Simulation summary

## (11-20) Ga2AlBAs4 surface (No. 156), film thickness 7.7 Å
DFT (r2SCAN) results
electron affinity (EA): 4.0 eV

## NiPS3 (No. 12), neutral Ni vacancy, 30-site supercell, all Δμ = 0 relative to the elemental phases
r2SCAN+rVV10 results
remark: doubtful: it includes the strain energy of another functional's geometry
formation enthalpy: 2.5 eV